Simulation summary

IrAlO4 (space group I41md), neutral Ir vacancy, 48-atom cell, from the pure elements
functional: r2SCAN+SOC
remark: doubtful: it includes the strain energy of another functional's geometry
formation energy: 8.8 eV